Relaxed structures from a DFT study of the reaction O-Hf(C5H5)(NMe2)2* + H2O → O-Hf(C5H5)(NMe2)(OH)* + HNMe2 (co-reactant's ligand exchange; following O-H* + HfCp(NMe2)3 → O-Hf(C5H5)(NMe2)2* + HNMe2; the grafted Hf is bonded to two O of the surface) on amorphous InGaZnO4 with 6.9 OH per nm²

They can include metastable forms and reference structures, such as a clean host or a free molecule. Learned potentials proposed many of the starting structures, and made any amorphous part.

A slab (C7Ga12H25HfIn12NO56Zn12), relaxed in r2SCAN+rVV10 with the first 49 atoms held:
126
Lattice="10.829 0 0 0.3179 10.7511 0 0 0 30" pbc="T T F"
H 6.159 1.301 6.038
H 9.985 6.903 6
O 6.706 1.677 6.732
H 1.832 8.44 6.737
O 10.09 6.826 6.95
O 8.868 9.608 7.05
H 6.772 5.285 7.134
O 2.513 8.651 7.381
H 3.297 10.146 7.561
Zn 3.717 7.121 7.902
Zn 6.086 3.032 8.03
O 6.423 4.947 7.963
O 2.601 5.678 8.016
In 7.698 0.346 8.124
Zn 0.766 6.134 8.088
Ga 9.493 8.29 8.071
O 3.888 10.652 8.162
O 5.386 7.717 8.442
O 4.489 2.702 9.114
O 0.259 7.92 9.051
O 1.716 3.176 9.243
Zn 1.709 9.127 9.236
Ga 4.83 9.322 9.173
O 7.258 2.042 9.269
In 2.622 1.39 9.402
H 9.552 5.044 9.396
O 10.501 5.272 9.447
O 8.415 7.617 9.45
O 6.345 10.305 9.376
In 3.377 4.463 9.578
In 6.727 6.307 9.645
O 9.246 10.39 9.787
O 0.994 0.127 9.881
O 3.435 8.628 10.243
In 5.629 1.426 10.6
O 8.09 4.944 10.619
O 4.987 5.459 10.582
Ga 10.218 0.599 10.681
O 9.913 2.411 10.734
Zn 8.079 2.971 10.749
In 10.23 7.105 10.838
In 7.68 9.351 10.783
In 0.573 3.853 10.89
O 3.678 0.929 11.12
O 2.184 5.177 11.183
Zn 4.381 7.154 11.381
O 6.286 7.765 11.385
O 6.467 2.804 11.964
Zn 2.419 8.978 11.968
O 0.557 8.513 11.878
O 6.569 0.066 11.973
O 1.537 2.335 12.103
O 10.39 5.542 12.204
Zn 5.667 4.56 12.282
Ga 8.673 4.981 12.431
O 9.97 0.336 12.53
O 8.758 8.319 12.477
Ga 2.89 1.198 12.88
O 3.315 7.327 12.906
Ga 7.097 7.553 13.058
Ga 10.287 9.331 13.107
O 8.912 3.311 13.197
O 7.181 5.726 13.216
In 2.325 5.434 13.263
O 3.031 10.117 13.331
In 10.758 2.176 13.443
In 6.521 1.233 13.61
O 4.293 4.634 13.68
O 4.441 1.679 13.894
O 6.001 8.423 14.222
Zn 4.084 8.627 14.175
O 0.951 4.07 14.432
O 1.621 1.359 14.491
O 1.227 6.634 14.69
Ga 4.753 3.265 14.802
O 10.759 9.552 14.876
O 6.614 2.875 15.019
Ga 8.398 3.359 14.995
O 7.769 10.717 15.024
H 5.978 5.859 15.244
H 1.743 7.292 15.198
Zn 1.86 10.311 15.226
O 9.722 2.107 15.441
O 9.07 4.976 15.559
Ga 0.168 5.354 15.616
Ga 6.941 9.191 15.627
Zn 9.234 0.287 15.724
O 2.887 8.7 15.74
O 8.249 7.897 15.837
In 1.439 2.623 16.123
O 6.212 5.654 16.159
O 3.587 3.245 16.278
Zn 10.134 8.36 16.331
Ga 7.941 6.186 16.453
H 3.414 8.799 16.544
H 3.694 4.039 16.817
O 1.397 0.703 17.023
O 10.537 6.637 16.998
O 5.75 9.407 16.978
O 0.703 4.285 17.139
H 5.64 10.335 17.209
O 9.956 10.055 17.387
H 0.642 0.419 17.555
H 9.295 10.065 18.084
H 7.002 4.238 18.36
N 8.253 5.952 18.384
Hf 10.507 5.3 18.599
H 10.738 2.086 18.705
H 6.167 5.746 18.712
H 7.3 7.822 18.823
H 9.078 7.876 18.755
C 7.091 5.187 18.888
H 0.975 7.409 18.89
C 8.221 7.274 19.06
C 10.611 2.866 19.44
O 0.726 6.71 19.503
H 8.41 3.04 19.559
C 9.381 3.386 19.871
H 1.876 3.426 19.955
H 7.18 4.995 19.959
C 0.816 3.573 20.098
H 8.274 7.142 20.145
C 9.65 4.414 20.818
C 0.217 4.502 20.974
H 8.919 5.001 21.354
H 0.739 5.224 21.579

A slab (C9Ga12H32HfIn12N2O56Zn12), relaxed in r2SCAN+rVV10 with the first 49 atoms held:
136
Lattice="10.829 0 0 0.3179 10.7511 0 0 0 30" pbc="T T F"
H 6.159 1.301 6.038
H 9.985 6.903 6
O 6.706 1.677 6.732
H 1.832 8.44 6.737
O 10.09 6.826 6.95
O 8.868 9.608 7.05
H 6.772 5.285 7.134
O 2.513 8.651 7.381
H 3.297 10.146 7.561
Zn 3.717 7.121 7.902
Zn 6.086 3.032 8.03
O 6.423 4.947 7.963
O 2.601 5.678 8.016
In 7.698 0.346 8.124
Zn 0.766 6.134 8.088
Ga 9.493 8.29 8.071
O 3.888 10.652 8.162
O 5.386 7.717 8.442
O 4.489 2.702 9.114
O 0.259 7.92 9.051
O 1.716 3.176 9.243
Zn 1.709 9.127 9.236
Ga 4.83 9.322 9.173
O 7.258 2.042 9.269
In 2.622 1.39 9.402
H 9.552 5.044 9.396
O 10.501 5.272 9.447
O 8.415 7.617 9.45
O 6.345 10.305 9.376
In 3.377 4.463 9.578
In 6.727 6.307 9.645
O 9.246 10.39 9.787
O 0.994 0.127 9.881
O 3.435 8.628 10.243
In 5.629 1.426 10.6
O 8.09 4.944 10.619
O 4.987 5.459 10.582
Ga 10.218 0.599 10.681
O 9.913 2.411 10.734
Zn 8.079 2.971 10.749
In 10.23 7.105 10.838
In 7.68 9.351 10.783
In 0.573 3.853 10.89
O 3.678 0.929 11.12
O 2.184 5.177 11.183
Zn 4.381 7.154 11.381
O 6.286 7.765 11.385
O 6.467 2.804 11.964
Zn 2.419 8.978 11.968
O 0.565 8.503 11.881
O 6.581 0.072 11.976
O 1.525 2.325 12.096
O 10.387 5.545 12.205
Zn 5.664 4.55 12.269
Ga 8.671 4.982 12.431
O 9.977 0.33 12.532
O 8.768 8.323 12.466
Ga 2.881 1.203 12.872
O 3.322 7.334 12.918
Ga 7.109 7.566 13.058
Ga 10.299 9.327 13.109
O 8.912 3.314 13.192
O 7.179 5.735 13.222
In 2.336 5.436 13.26
O 3.015 10.122 13.333
In 10.758 2.175 13.456
In 6.503 1.222 13.625
O 4.29 4.622 13.651
O 4.428 1.665 13.894
O 6.015 8.485 14.183
Zn 4.104 8.66 14.152
O 0.973 4.078 14.409
O 1.631 1.376 14.492
O 1.208 6.646 14.683
Ga 4.719 3.256 14.793
O 10.793 9.56 14.876
O 6.591 2.901 14.999
Ga 8.382 3.337 14.987
H 6.338 5.735 15.07
O 7.717 10.74 15.094
H 1.691 7.336 15.169
Zn 1.864 10.327 15.222
O 9.695 2.08 15.418
O 9.089 4.927 15.569
Ga 0.177 5.332 15.598
Ga 6.962 9.163 15.633
Zn 9.216 0.269 15.729
O 8.346 7.929 15.713
O 2.961 8.734 15.779
O 6.372 5.793 16.038
In 1.54 2.649 16.125
O 3.592 3.36 16.271
Zn 10.197 8.372 16.349
Ga 8.122 6.261 16.469
H 3.474 6.712 16.45
H 3.499 9 16.54
H 3.582 4.303 16.582
H 4.859 5.981 16.553
O 3.918 5.975 16.891
O 1.452 0.726 17.014
O 10.425 6.588 16.974
O 5.82 9.174 17.049
O 0.748 4.308 17.116
H 5.608 8.259 17.269
O 9.971 10.055 17.39
H 0.74 0.477 17.615
H 1.787 7.072 17.981
H 10.046 2.033 18.096
H 9.296 10.049 18.075
H 6.725 4.563 18.33
N 8.214 6.078 18.414
Hf 10.421 5.181 18.57
H 6.118 6.153 18.757
H 9.246 7.897 18.8
H 7.466 8.041 18.842
C 6.96 5.465 18.893
H 1.25 8.473 18.928
C 10.102 2.659 18.976
C 1.585 7.424 18.99
C 8.321 7.396 19.084
H 7.983 3.205 19.275
H 1.452 2.716 19.447
H 2.537 7.412 19.538
C 9.011 3.312 19.573
C 0.444 3.025 19.683
N 0.593 6.588 19.652
H 7.024 5.222 19.958
H 8.342 7.258 20.172
C 10.896 3.885 20.732
C 9.501 4.09 20.658
C 0.48 6.983 21.038
H 11.064 8.053 21.113
H 8.905 4.689 21.331
H 0.742 4.341 21.439
H 10.523 6.433 21.554
H 1.422 6.834 21.589

A slab (C9Ga12H32HfIn12N2O56Zn12), relaxed in r2SCAN+rVV10 with the first 49 atoms held:
136
Lattice="10.829 0 0 0.3179 10.7511 0 0 0 30" pbc="T T F"
H 6.159 1.301 6.038
H 9.985 6.903 6
O 6.706 1.677 6.732
H 1.832 8.44 6.737
O 10.09 6.826 6.95
O 8.868 9.608 7.05
H 6.772 5.285 7.134
O 2.513 8.651 7.381
H 3.297 10.146 7.561
Zn 3.717 7.121 7.902
Zn 6.086 3.032 8.03
O 6.423 4.947 7.963
O 2.601 5.678 8.016
In 7.698 0.346 8.124
Zn 0.766 6.134 8.088
Ga 9.493 8.29 8.071
O 3.888 10.652 8.162
O 5.386 7.717 8.442
O 4.489 2.702 9.114
O 0.259 7.92 9.051
O 1.716 3.176 9.243
Zn 1.709 9.127 9.236
Ga 4.83 9.322 9.173
O 7.258 2.042 9.269
In 2.622 1.39 9.402
H 9.552 5.044 9.396
O 10.501 5.272 9.447
O 8.415 7.617 9.45
O 6.345 10.305 9.376
In 3.377 4.463 9.578
In 6.727 6.307 9.645
O 9.246 10.39 9.787
O 0.994 0.127 9.881
O 3.435 8.628 10.243
In 5.629 1.426 10.6
O 8.09 4.944 10.619
O 4.987 5.459 10.582
Ga 10.218 0.599 10.681
O 9.913 2.411 10.734
Zn 8.079 2.971 10.749
In 10.23 7.105 10.838
In 7.68 9.351 10.783
In 0.573 3.853 10.89
O 3.678 0.929 11.12
O 2.184 5.177 11.183
Zn 4.381 7.154 11.381
O 6.286 7.765 11.385
O 6.467 2.804 11.964
Zn 2.419 8.978 11.968
O 0.546 8.538 11.862
O 6.56 0.062 11.988
O 1.528 2.333 12.195
O 10.397 5.535 12.198
Zn 5.673 4.562 12.289
Ga 8.68 4.974 12.438
O 9.963 0.365 12.522
O 8.744 8.309 12.473
Ga 2.912 1.229 12.861
O 3.328 7.361 12.911
Ga 7.082 7.536 13.054
Ga 10.241 9.358 13.066
O 8.903 3.299 13.195
O 7.168 5.714 13.191
In 2.333 5.439 13.261
O 3.014 10.159 13.311
In 10.746 2.177 13.544
In 6.533 1.248 13.623
O 4.277 4.636 13.668
O 4.425 1.689 13.897
Zn 4.115 8.635 14.201
O 6.026 8.388 14.259
O 0.976 4.058 14.471
O 1.201 6.651 14.607
O 1.537 1.344 14.704
Ga 4.731 3.279 14.805
O 10.714 9.624 14.812
O 6.584 2.914 15
Ga 8.355 3.436 14.995
Zn 1.804 10.232 14.975
H 1.706 7.31 15.128
O 7.744 10.741 15.076
O 9.077 5.08 15.387
O 9.636 2.163 15.487
H 6.109 6.003 15.477
Ga 10.962 5.39 15.555
O 2.787 8.711 15.655
Ga 6.891 9.22 15.692
Zn 9.163 0.354 15.857
O 8.229 8.054 16.132
In 1.444 2.734 16.246
O 3.623 3.277 16.315
O 6.416 5.712 16.343
Zn 10.176 8.506 16.298
H 3.226 8.817 16.508
Ga 8.18 6.247 16.595
H 2.888 5.914 16.814
O 10.441 6.743 16.826
O 5.471 9.534 16.785
H 3.799 4.038 16.885
H 5.421 10.458 17.049
O 0.72 4.49 17.169
H 3.959 7.138 17.493
O 10.114 10.122 17.471
O 1.17 1.164 17.568
H 10.943 10.627 17.632
C 3.179 6.408 17.746
H 8.857 3.61 17.872
H 7.138 4.048 18.054
N 8.526 5.63 18.418
H 3.69 5.657 18.392
N 2.039 7.027 18.393
H 1.429 1.341 18.477
C 8.147 4.203 18.457
Hf 0.278 5.879 18.592
H 10.231 8.747 18.755
H 3.02 8.86 18.781
H 6.549 6.094 19.071
H 7.663 7.442 19.112
C 7.592 6.363 19.286
C 2.513 8.038 19.313
O 10.278 7.956 19.347
H 2.229 3.464 19.457
H 8.159 3.816 19.481
H 10.431 2.927 19.597
H 9.432 7.924 19.808
H 1.695 8.471 19.888
C 10.927 3.776 20.042
C 1.485 4.053 19.974
H 3.255 7.647 20.035
H 7.773 6.159 20.35
C 1.73 5.253 20.665
C 10.319 4.816 20.775
H 2.688 5.736 20.77
H 9.275 4.883 21.035
C 0.498 5.739 21.15
H 0.354 6.647 21.715

A slab (C9Ga12H32HfIn12N2O56Zn12), relaxed in r2SCAN+rVV10 with the first 49 atoms held:
136
Lattice="10.829 0 0 0.3179 10.7511 0 0 0 30" pbc="T T F"
H 6.159 1.301 6.038
H 9.985 6.903 6
O 6.706 1.677 6.732
H 1.832 8.44 6.737
O 10.09 6.826 6.95
O 8.868 9.608 7.05
H 6.772 5.285 7.134
O 2.513 8.651 7.381
H 3.297 10.146 7.561
Zn 3.717 7.121 7.902
Zn 6.086 3.032 8.03
O 6.423 4.947 7.963
O 2.601 5.678 8.016
In 7.698 0.346 8.124
Zn 0.766 6.134 8.088
Ga 9.493 8.29 8.071
O 3.888 10.652 8.162
O 5.386 7.717 8.442
O 4.489 2.702 9.114
O 0.259 7.92 9.051
O 1.716 3.176 9.243
Zn 1.709 9.127 9.236
Ga 4.83 9.322 9.173
O 7.258 2.042 9.269
In 2.622 1.39 9.402
H 9.552 5.044 9.396
O 10.501 5.272 9.447
O 8.415 7.617 9.45
O 6.345 10.305 9.376
In 3.377 4.463 9.578
In 6.727 6.307 9.645
O 9.246 10.39 9.787
O 0.994 0.127 9.881
O 3.435 8.628 10.243
In 5.629 1.426 10.6
O 8.09 4.944 10.619
O 4.987 5.459 10.582
Ga 10.218 0.599 10.681
O 9.913 2.411 10.734
Zn 8.079 2.971 10.749
In 10.23 7.105 10.838
In 7.68 9.351 10.783
In 0.573 3.853 10.89
O 3.678 0.929 11.12
O 2.184 5.177 11.183
Zn 4.381 7.154 11.381
O 6.286 7.765 11.385
O 6.467 2.804 11.964
Zn 2.419 8.978 11.968
O 0.563 8.508 11.879
O 6.577 0.071 11.973
O 1.53 2.327 12.099
O 10.385 5.543 12.203
Zn 5.66 4.552 12.268
Ga 8.67 4.979 12.432
O 9.977 0.332 12.533
O 8.767 8.322 12.474
Ga 2.885 1.198 12.877
O 3.321 7.329 12.915
Ga 7.105 7.564 13.056
Ga 10.301 9.329 13.114
O 8.908 3.311 13.199
O 7.177 5.733 13.218
In 2.334 5.434 13.263
O 3.022 10.116 13.337
In 10.761 2.178 13.454
In 6.523 1.243 13.608
O 4.287 4.611 13.646
O 4.438 1.659 13.895
O 6.018 8.469 14.198
Zn 4.103 8.643 14.159
O 0.969 4.081 14.411
O 1.628 1.368 14.493
O 1.186 6.654 14.663
Ga 4.719 3.252 14.795
O 10.798 9.554 14.881
O 7.451 0.004 15.045
O 6.595 2.898 15.011
Ga 8.386 3.349 14.998
H 6.303 5.71 15.054
H 1.681 7.33 15.157
Zn 1.886 10.32 15.235
O 9.713 2.102 15.432
O 9.077 4.954 15.564
Ga 0.17 5.344 15.599
Ga 6.956 9.21 15.613
Zn 9.252 0.28 15.719
O 8.306 7.961 15.788
O 2.965 8.714 15.783
O 6.341 5.756 16.022
In 1.525 2.652 16.122
O 3.586 3.34 16.27
Zn 10.185 8.378 16.364
Ga 8.065 6.264 16.464
H 3.431 6.711 16.499
H 3.545 8.936 16.528
H 3.567 4.293 16.566
H 4.815 5.985 16.562
O 3.865 5.926 16.857
O 1.482 0.73 17.025
O 10.438 6.599 16.98
O 5.739 9.373 16.957
O 0.731 4.311 17.114
H 5.684 10.278 17.277
O 10.005 10.077 17.39
H 0.76 0.47 17.612
H 1.78 7.086 18.024
H 10.04 2.042 18.07
H 9.358 10.088 18.099
H 6.696 4.573 18.324
N 8.189 6.085 18.404
Hf 10.398 5.193 18.562
H 6.094 6.168 18.741
H 9.204 7.917 18.775
H 7.42 8.045 18.787
C 6.931 5.476 18.885
C 10.08 2.663 18.954
C 1.572 7.422 19.036
H 1.257 8.478 18.989
C 8.278 7.416 19.054
H 7.956 3.21 19.221
H 1.422 2.723 19.458
C 8.98 3.313 19.536
H 2.518 7.385 19.595
C 0.41 3.028 19.68
N 0.557 6.593 19.669
H 6.995 5.236 19.95
H 8.285 7.294 20.143
C 9.451 4.086 20.633
C 10.845 3.883 20.728
C 0.42 6.975 21.057
H 11.021 8.049 21.138
H 8.843 4.68 21.299
H 0.678 4.335 21.448
H 10.441 6.434 21.548
H 1.346 6.804 21.628

A slab (C9Ga12H30HfIn12N2O55Zn12), relaxed in r2SCAN+rVV10 with the first 49 atoms held:
133
Lattice="10.829 0 0 0.3179 10.7511 0 0 0 30" pbc="T T F"
H 6.159 1.301 6.038
H 9.985 6.903 6
O 6.706 1.677 6.732
H 1.832 8.44 6.737
O 10.09 6.826 6.95
O 8.868 9.608 7.05
H 6.772 5.285 7.134
O 2.513 8.651 7.381
H 3.297 10.146 7.561
Zn 3.717 7.121 7.902
Zn 6.086 3.032 8.03
O 6.423 4.947 7.963
O 2.601 5.678 8.016
In 7.698 0.346 8.124
Zn 0.766 6.134 8.088
Ga 9.493 8.29 8.071
O 3.888 10.652 8.162
O 5.386 7.717 8.442
O 4.489 2.702 9.114
O 0.259 7.92 9.051
O 1.716 3.176 9.243
Zn 1.709 9.127 9.236
Ga 4.83 9.322 9.173
O 7.258 2.042 9.269
In 2.622 1.39 9.402
H 9.552 5.044 9.396
O 10.501 5.272 9.447
O 8.415 7.617 9.45
O 6.345 10.305 9.376
In 3.377 4.463 9.578
In 6.727 6.307 9.645
O 9.246 10.39 9.787
O 0.994 0.127 9.881
O 3.435 8.628 10.243
In 5.629 1.426 10.6
O 8.09 4.944 10.619
O 4.987 5.459 10.582
Ga 10.218 0.599 10.681
O 9.913 2.411 10.734
Zn 8.079 2.971 10.749
In 10.23 7.105 10.838
In 7.68 9.351 10.783
In 0.573 3.853 10.89
O 3.678 0.929 11.12
O 2.184 5.177 11.183
Zn 4.381 7.154 11.381
O 6.286 7.765 11.385
O 6.467 2.804 11.964
Zn 2.419 8.978 11.968
O 0.56 8.509 11.878
O 6.571 0.068 11.97
O 1.533 2.332 12.104
O 10.388 5.543 12.205
Zn 5.667 4.56 12.277
Ga 8.671 4.981 12.431
O 9.973 0.333 12.531
O 8.76 8.321 12.47
Ga 2.888 1.198 12.878
O 3.314 7.328 12.906
Ga 7.101 7.559 13.062
Ga 10.29 9.327 13.108
O 8.912 3.318 13.208
O 7.182 5.73 13.22
In 2.325 5.438 13.262
O 3.023 10.119 13.333
In 10.756 2.175 13.445
In 6.517 1.231 13.607
O 4.293 4.634 13.674
O 4.437 1.679 13.893
O 5.995 8.447 14.205
Zn 4.08 8.631 14.174
O 0.944 4.076 14.419
O 1.621 1.362 14.496
O 1.233 6.638 14.698
Ga 4.757 3.267 14.796
O 10.768 9.541 14.878
O 6.609 2.867 15.02
Ga 8.393 3.344 15.006
O 7.769 10.723 15.019
H 5.999 5.813 15.189
H 1.748 7.303 15.199
Zn 1.855 10.316 15.235
O 9.721 2.091 15.435
O 9.061 4.933 15.635
Ga 0.172 5.354 15.613
Ga 6.952 9.189 15.61
Zn 9.24 0.271 15.714
O 8.26 7.885 15.749
O 2.887 8.704 15.741
In 1.466 2.636 16.118
O 6.198 5.661 16.122
O 3.604 3.26 16.279
Zn 10.135 8.34 16.335
Ga 7.921 6.206 16.441
H 3.402 8.791 16.554
H 3.694 4.073 16.791
O 1.428 0.723 17.03
O 10.483 6.6 16.993
O 5.804 9.378 17.003
O 0.77 4.316 17.126
H 5.685 10.304 17.236
O 9.935 10.037 17.375
H 0.712 0.466 17.624
H 1.844 7.012 18.022
H 9.991 2.04 18.052
H 9.263 10.045 18.062
H 6.657 4.601 18.399
N 8.169 6.096 18.385
Hf 10.379 5.196 18.54
H 9.226 7.913 18.714
H 7.445 8.082 18.734
H 6.094 6.213 18.799
C 10.039 2.663 18.935
C 6.925 5.512 18.93
H 1.297 8.427 18.932
C 1.609 7.373 19.023
C 8.292 7.437 19.006
H 7.92 3.223 19.206
H 1.379 2.692 19.443
C 8.945 3.32 19.52
H 2.535 7.359 19.616
C 0.372 3.013 19.663
N 0.58 6.562 19.656
H 7.027 5.295 19.997
H 8.304 7.335 20.098
C 9.424 4.088 20.616
C 10.816 3.87 20.71
C 0.438 6.956 21.039
H 11.043 8.032 21.112
H 8.824 4.685 21.287
H 0.653 4.316 21.431
H 10.455 6.422 21.531
H 1.361 6.786 21.616

A slab (C7Ga12H25HfIn12NO56Zn12), relaxed in r2SCAN+rVV10 with the first 49 atoms held:
126
Lattice="10.829 0 0 0.3179 10.7511 0 0 0 30" pbc="T T F"
H 6.159 1.301 6.038
H 9.985 6.903 6
O 6.706 1.677 6.732
H 1.832 8.44 6.737
O 10.09 6.826 6.95
O 8.868 9.608 7.05
H 6.772 5.285 7.134
O 2.513 8.651 7.381
H 3.297 10.146 7.561
Zn 3.717 7.121 7.902
Zn 6.086 3.032 8.03
O 6.423 4.947 7.963
O 2.601 5.678 8.016
In 7.698 0.346 8.124
Zn 0.766 6.134 8.088
Ga 9.493 8.29 8.071
O 3.888 10.652 8.162
O 5.386 7.717 8.442
O 4.489 2.702 9.114
O 0.259 7.92 9.051
O 1.716 3.176 9.243
Zn 1.709 9.127 9.236
Ga 4.83 9.322 9.173
O 7.258 2.042 9.269
In 2.622 1.39 9.402
H 9.552 5.044 9.396
O 10.501 5.272 9.447
O 8.415 7.617 9.45
O 6.345 10.305 9.376
In 3.377 4.463 9.578
In 6.727 6.307 9.645
O 9.246 10.39 9.787
O 0.994 0.127 9.881
O 3.435 8.628 10.243
In 5.629 1.426 10.6
O 8.09 4.944 10.619
O 4.987 5.459 10.582
Ga 10.218 0.599 10.681
O 9.913 2.411 10.734
Zn 8.079 2.971 10.749
In 10.23 7.105 10.838
In 7.68 9.351 10.783
In 0.573 3.853 10.89
O 3.678 0.929 11.12
O 2.184 5.177 11.183
Zn 4.381 7.154 11.381
O 6.286 7.765 11.385
O 6.467 2.804 11.964
Zn 2.419 8.978 11.968
O 0.551 8.515 11.884
O 6.553 0.061 11.972
O 1.558 2.33 12.112
Zn 5.388 4.348 12.16
O 10.402 5.522 12.168
Ga 8.69 4.974 12.438
O 10.001 0.335 12.531
O 8.748 8.388 12.459
Ga 2.904 1.191 12.916
O 3.305 7.313 12.899
Ga 7.08 7.707 13.062
Ga 10.3 9.338 13.14
O 8.923 3.303 13.181
In 2.269 5.439 13.253
O 3.075 10.109 13.316
In 10.801 2.149 13.464
O 7.459 5.933 13.477
In 6.453 1.19 13.633
O 4.249 4.628 13.649
O 4.442 1.776 13.893
Zn 3.978 8.598 14.247
O 5.919 8.426 14.271
O 0.931 4.027 14.416
O 1.652 1.323 14.539
O 1.049 6.616 14.514
Ga 4.85 3.367 14.85
O 10.663 9.527 14.928
O 6.665 2.842 14.994
Ga 8.459 3.236 14.995
H 1.498 7.365 14.963
O 7.706 10.681 15.015
O 9.752 2.016 15.422
Ga 7.665 6.061 15.425
Zn 1.729 10.327 15.358
O 9.052 4.877 15.586
Ga 10.982 5.323 15.624
O 8.16 7.786 15.72
O 2.64 8.642 15.669
Ga 6.917 9.172 15.675
Zn 9.167 0.241 15.751
O 6.095 5.347 16.021
In 1.549 2.672 16.134
H 5.472 6.061 16.202
O 3.707 3.198 16.317
Zn 9.99 8.3 16.495
H 2.618 8.224 16.563
H 3.487 5.878 16.752
O 10.671 6.64 16.918
H 3.83 3.893 16.975
O 1.36 0.777 17.072
O 0.986 4.418 17.092
O 5.921 9.287 17.166
H 4.517 7.216 17.335
H 5.524 10.154 17.285
O 9.698 9.991 17.395
C 3.765 6.468 17.635
H 0.686 0.595 17.736
H 9.07 9.958 18.121
N 2.592 7.138 18.158
H 4.269 5.799 18.358
Hf 0.865 5.991 18.571
H 3.652 8.905 18.616
C 2.981 8.185 19.1
H 2.586 3.32 19.195
O 10.564 7.495 19.29
H 2.094 8.717 19.446
H 10.762 3.134 19.553
C 1.978 3.998 19.777
C 0.578 3.892 19.973
H 3.513 7.791 19.98
H 10.485 7.662 20.229
C 2.434 5.127 20.483
H 3.453 5.48 20.528
C 0.174 4.964 20.796
H 9.993 5.169 21.119
C 1.323 5.735 21.102
H 1.348 6.633 21.701
